Calculated properties

- La<sub>8</sub>As<sub>5</sub>P (I-4, #82), potassium at the lanthanum position (K<sub>La</sub>) (9-fold site), on 1 of 16 sublattice sites: r2SCAN meta-GGA unit cell dimension a 9.204 Å, unit cell dimension c 9.243 Å, ⟨d<sub>NN</sub>⟩ (dopant site, 9-fold coordination) 3.368 Å, change in average atomic volume 0.659 %
- LaPdSi (P2<sub>1</sub>3, #198): r2SCAN meta-GGA unit cell dimension a 6.469 Å
- MgTl<sub>2</sub>SnS<sub>4</sub> (I-42m, #121): HSE06 hybrid DFT unit cell dimension a 7.950 Å, unit cell dimension c 6.580 Å
- Ni<sub>35</sub>Si (P-6m2, #187): DFT (PBEsol) unit cell dimension a 7.336 Å, unit cell dimension c 8.035 Å
- HfFeCoGa (F-43m, #216), tin at the gallium position (Sn<sub>Ga</sub>), on 1 of 8 sublattice sites: r2SCAN meta-GGA unit cell dimension a 5.987 Å, ⟨d<sub>NN</sub>⟩ (dopant site, 8-fold coordination) 2.625 Å, change in average atomic volume 1.440 %
- LaCo<sub>3</sub>CuC (P6/mmm, #191), boron at the carbon position (B<sub>C</sub>), on 1 of 6 sublattice sites: r2SCAN meta-GGA unit cell dimension a 5.108 Å, unit cell dimension c 6.684 Å, ⟨d<sub>NN</sub>⟩ (dopant site, 6-fold coordination) 1.998 Å, change in average atomic volume 0.451 %
- CdZn4SeTe4 (R3m): HSE06 hybrid DFT unit cell dimension a 4.339 Å, unit cell dimension c 53.38 Å, calculated density 5.513 g/cm³, mean distance to the closest neighbouring atom 2.624 Å, separation of the closest pair of atoms 2.470 Å
- Ca<sub>2</sub>Zn<sub>7</sub>In (P-4m2, #115), nickel at the zinc position (Ni<sub>Zn</sub>) (site 3 of 5), doped with 3.57% nickel: r2SCAN meta-GGA unit cell dimension a 4.189 Å, unit cell dimension c 10.99 Å, ⟨d<sub>NN</sub>⟩ (dopant site, 4-fold coordination) 2.541 Å, change in average atomic volume -1.009 %